Calculations on Ca on La's site in hexagonal La2O3 in P-3m1 with DFT-r2SCAN (remark: this charge state isn't settled) yield a dNN(Ca–O) at q = +2 of 2.34 Å and a Δr(Ca) from the lattice site, q = +2 of 0.41 Å.
With G0W0@ωB97X-D3(BJ)//ωB97X-D3(BJ), we obtain for gaseous GeF2(NH2)2 (name: diaminodifluorogermane) an EB of occupied level 7 (numbered from the HOMO, degenerate levels grouped) of 16.1 eV, an EB of occupied level 8 (numbered from the HOMO, degenerate levels grouped) of 16.1 eV, an EB of occupied level 9 (numbered from the HOMO, degenerate levels grouped) of 17.7 eV and an EB of occupied level 10 (numbered from the HOMO, degenerate levels grouped) of 19.4 eV.
With HISS, we obtain for N on O's site in amorphous Ga-Zn oxide (Ga:Zn = 5:1) (at an O site originally bonded to Ga at 1.81 Å, Ga at 1.92 Å, Zn at 2.02 Å, Fermi level at the conduction band minimum, against ½N2 and ½O2) (remark: a learned potential made the glass; not checked against measurements, and a related check on crystals missed; a single hole may be bound too weakly; one site in one model) an E_f (q = 0) of 4.54 eV.
Calculations on an O atom (bonded to 4 Zn; 3.46 Å from the defect) at interstitial H (charge -1; as a hydroxyl; nearest metals Zn at 2.6 Å, Zn at 2.6 Å, Zn at 2.6 Å, Ga at 2.7 Å and Zn at 2.7 Å) in amorphous In-Ga-Zn oxide (In:Ga:Zn = 1:3:6) with HSE06 on r²SCAN geometries (remark: such values missed their lab check; a learned potential made the glass; metals trap two of the electrons, and in HSE06 such forms are almost never as stable as charge +1; includes a lasting rearrangement of the glass; the sign means little, as η is near 1) yield an electric quadrupole coupling constant C_Q of the O-17 nucleus of -2.21 MHz.
With ωB97M-V//r²SCAN+rVV10, we obtain for the reaction O-SnBr3* + H2O → O-SnBr2(OH)* + HBr (co-reactant's ligand exchange; following O-H* + SnBr4 → O-SnBr3* + HBr; the grafted Sn is bonded to one O and two OH of the surface) on hydroxylated β-Ga2O3(010), with 5.8 terminal OH and 5.8 bridging OH per nm² (1.37 nm² cell) (remark: r2SCAN+rVV10 missed its lab check on barriers; a higher saddle may lie on the way; a lower path may exist; the barrier may be largely the molecule's release from another site; the products lie above the transition state; the saddle covers only part of the step) a ΔE‡ (from the adsorbed state) of 1.28 eV, a ΔETS with reactants at infinite separation as reference of 0.35 eV and an overall energy barrier including desorption (largest rise from any state to a later one) of 1.72 eV.
With r²SCAN on r²SCAN+rVV10 geometries, we obtain for an O atom (in a molecule with no bond to the surface; bonded to C; one of 6 alike) of intact adsorbed Mo(CO)6 on InGaZnO4 (amorphous, 6.9 surface OH per nm²) (coverage 0.86 per nm²) (remark: one small patch, and a learned potential made the glass; the surface is metastable, as it has a lower form) a Bader atomic charge q(O) in the electronic ground state of -1.15 e, a Bader atomic charge q(O) in the core-hole final state, hole charge counted of -0.69 e, a Bader electron gain ΔN of the adsorbate in response to core ionization (overestimates the transferred charge) of 0.06 and a range of initial-state O 1s core-level shifts among like atoms (max − min) of 0.10 eV.
With DFT-HSE06, we obtain for a regular Si-Si bond site in the near-interface region of SiO2 on (001)-oriented Si0.5Ge0.5 pseudomorphically strained to Si (1.6 Å into the Si0.5Ge0.5 from interface 1, total charge 0, reaction: Si-Si + HCl → Si-Cl + H-Si) (remark: one path at one site in one model; more than one step, with one saddle converged; not checked against measurements) a TS energy referenced to the separated reactants, neutral site and gas-phase HCl of 2.20 eV.
Calculations on the gas-phase oxygen transfer Rh(Me-amd)(CO)2 + N2O → RhO(Me-amd)(CO)2 + N2 (Me-amd: N,N'-dimethylacetamidinate) with ωB97X-D3(BJ) yield a ΔS‡(298 K, 1 bar) relative to separated reactants on the singlet surface of -131.4 J/(mol K) and a vibrational zero-point component of Δ‡H on the singlet PES referenced to the separated reactants of -7.7 kJ mol⁻¹.
With RPBE//rev-vdW-DF2, we obtain for CH3OH* → CH3* + OH* on N(CH3)2/Mo(110) (N(CH3)2 precoverage = 4.5 nm⁻²) (1.12 nm² cell) (remark: the layer rearranges into a higher form than its reference, and a lower one may exist; only an estimate, as no saddle converged; the reactant is unbound in this method, so this means little) an activation energy (Ea) relative to the adsorbed reactant state of 1.41 eV.
With DFT-r2SCAN, we obtain for Cr solute at the (21-31) twin boundary in hexagonal close-packed Ru (substituting for Ru 1.3 Å from the boundary plane, one solute atom per 0.93 nm²) (remark: this method missed its lab check) a segregation energy relative to a substitutional site in bulk Ru (negative = favorable segregation) of -0.30 eV.
With DFT-HSE06, we obtain for the Si_C-B_C associate in 4H-SiC (in its lowest form at each charge) (remark: not checked against measurements) an ε(0/-1) − E_VBM at ΔV/V = -1.5% (hydrostatic) of 1.515 eV, an ε(0/-1) − E_VBM at ΔV/V = +1.5% (hydrostatic) of 1.446 eV, a CTL (0/-1) referenced to the valence band edge, -2% in-plane biaxial strain on (001) of 1.617 eV, a CTL (0/-1) referenced to the valence band edge, +2% in-plane biaxial strain on (001) of 1.207 eV, a thermodynamic transition level (0/-1) relative to the valence band maximum, uniaxial stress along [100] giving -1% strain, energetically preferred orientation of 1.543 eV and a thermodynamic transition level (0/-1) relative to the valence band maximum, uniaxial stress along [100] giving +1% strain, energetically preferred orientation of 1.452 eV.
With PBEsol ΔSCF on HSE06 geometries, we obtain for an N atom (bonded to 2 Al at 1.80 Å and 1 Ga at 1.85 Å; 0.0 Å from the defect's centre; 1.1 Å into the Al0.25Ga0.75N from the interface at the N face (000-1) of Al0.25Ga0.75N) at an N dangling bond (backed by two Al and one Ga) (charge -1; 1.1 Å into the Al0.25Ga0.75N from the interface at the N face (000-1) of Al0.25Ga0.75N) in a stack of SiO2 on the polar faces of Al0.25Ga0.75N (remark: atoms' shifts narrowly missed their lab check; one small model of the interface) a N 1s binding energy minus its average over interior sites of the Al0.25Ga0.75N without the defect of -1.94 eV, an initial-state component of the N 1s binding-energy shift, referenced to the average peak position inside the pristine Al0.25Ga0.75N of -2.24 eV and a screening contribution to the N 1s core-level shift, referenced to the average inside the Al0.25Ga0.75N without the defect of 0.30 eV.
With ωB97M-V/C-PCM//B3LYP-D4, we obtain for the NH3-aided B-O hydrolysis step in the aqueous etching of borosilicate glass (cluster model B(OH)F-OSi(OH)3) (3 further explicit waters, etchant at 1 mol/L, associative path) (remark: this method missed its lab check) a Gibbs free energy barrier at 25 °C (largest rise from the reactants or any preceding minimum) of 58.0 kJ mol⁻¹ and a log10 of the per-bond transition state theory rate in s⁻¹ at 25 °C in 1 M etchant of 2.6.
With DFT-r2SCAN, we obtain for the V_As-Mg_Ga associate in cubic GaAs (in its lowest form at each charge) a lowest eigenvalue of the elastic dipole tensor in charge state -1, with the Fermi level at the VBM (positive for lattice expansion) of -10.6 eV, an intermediate principal value of the elastic dipole tensor (positive = expansive) for charge state -1, Fermi level at the VBM of -10.5 eV and a largest principal value of the elastic dipole tensor in charge state -1 with the Fermi level at the VBM (positive for lattice expansion) of -2.1 eV.
With PBE0-D3(BJ)//ωB97X-D3(BJ), we obtain for the gas-phase dissociation W(O)Et4 → WEt4 + O (remark: not checked against measurements) a bond dissociation energy D_0 of 6.24 eV.
With ωB97X-D3(BJ), we obtain for gaseous Mo(CO)5(NMe3)⁺ (doublet, cation of: pentacarbonyl(trimethylamine)molybdenum) a highest Hirshfeld spin population among the CO ligands of 0.11 and a Hirshfeld spin population summed over the Me3N ligand of 0.03.
Calculations on the reaction Al(dmap)(CH3)2* → Al(dmap)(CH3)* + CH3* on Al/Cu-terminated θ-CuAl2(101) (dmap: 1-dimethylamino-2-propoxide) with harmonic transition-state theory on RPBE//rev-vdW-DF2 (remark: the surface itself rearranges) yield a log10 of the forward rate constant in s⁻¹ at 200 °C of 4.7, a log10 of the forward rate constant in s⁻¹ at 300 °C of 5.9, a log10 of the forward rate constant in s⁻¹ at 400 °C of 6.7, a common logarithm of the rate constant of the back reaction in s⁻¹ per site, at 300 °C and unit coverages of 3.1 and a log10 of the reactive uptake coefficient per gas-surface collision at T = 300 °C of -11.1.
With r²SCAN-D4//ωB97X-D3(BJ), we obtain for the product complex of the gas-phase abstraction Ti(N(CH3)2)2Cl2 + NH2 → Ti(CH3NCH2)(N(CH3)2)Cl2 + NH3 (doublet) (remark: not checked against measurements) a H − H(separated reactants) at 298 K of -112.3 kJ mol⁻¹.
Calculations on an extra Ni atom in amorphous SnO2 (mean over cells' lowest sites) with r²SCAN+rVV10 on r²SCAN geometries (remark: not checked against measurements; a learned potential made the glass; charge or spin leaves the guest in some cells) yield a (+3/+2) triple donor level above the valence band of 0.60 eV.
Calculations on a bilayer of α-In2Se3-type In2Te3 (fourfold side down) in AbBcA BcCaB stacking (sites lettered from the bottom, anions in capitals) with optB86b-vdW (remark: not checked against measurements; rough, as the gap is nearly or fully closed; a layer's own planes slip at some shifts, so it may keep its form only by symmetry) yield a theoretical band-gap energy of 0.03 eV.
Calculations on (-111) surface of hydroxylated monoclinic ZrO2, 4.5 bridging OH groups per nm², following adsorption of 3.0 HCl per nm² (1.33 nm² cell) with r²SCAN+rVV10 (remark: a rebuilt layer, which a real surface needn't reach; from a provisional projection) yield an average ICOHP of the H-O bonds for added H coordinated to 1 O of -8.96 eV and a ⟨ICOBI⟩(H–O), added H, CN_O = 1 of 0.74.
With HSE06 on r²SCAN geometries, we obtain for an In atom (neighbours O at 2.10, 2.15, 2.16, 2.19 and 2.20 Å; nearest metal Zn at 2.99 Å; 2.3 Å from the defect) at an O vacancy with one H 3.5 Å away (charge 0; as H on metal; the missing O was bonded to 3 In; the metals nearest to the vacant site are In at 2.0 Å, In at 2.3 Å, In at 2.5 Å, In at 2.8 Å and Zn at 3.4 Å) in amorphous 5:1:6 indium-gallium-zinc oxide (remark: not checked against measurements; a learned potential made the glass; it may ionize in a larger cell; this method's Ga and In couplings were 30 to 70% too small in two measured radicals; the isotropic part lacks core polarization; this form is never the stable one in HSE06) an isotropic hyperfine interaction with the indium-115 nucleus of 114 MHz, a ¹¹⁵In HFCC (smallest-magnitude principal component) of 104 MHz, a ¹¹⁵In hyperfine interaction along the principal axis of second-strongest coupling of 105 MHz and an A_max(¹¹⁵In) (hyperfine principal value of largest magnitude) of 133 MHz.
Calculations on oxygen trapped by the tantalum vacancy in Ta2C in P-3m1, trigonal with RPBE on rescaled r²SCAN geometries (remark: not checked against measurements) yield a log10 of the vacancy concentration per host atom required to trap 50% of the O at 100 °C of -21.5, a log10 of the vacancy concentration per host atom required to trap 50% of the O at 400 °C of -12.3 and a log10 of the vacancy concentration per host atom required to trap 50% of the O at 800 °C of -8.1.
With PBEsol on HSE06 geometries, we obtain for the Na_i-Ga_Si associate in alpha-quartz SiO2 (charge +1, spin 1/2, about C1 symmetry, nucleus: Na with 6 O at 2.18 to 2.58 Å, part of the defect, 3.47 Å from the atom with the most spin) (remark: HSE06, which gave the structure, may spread the hole too far) a ²³Na nuclear quadrupole coupling constant of -5.15 MHz and an atomic spin population (Voronoi partitioning) of 0.000 electrons.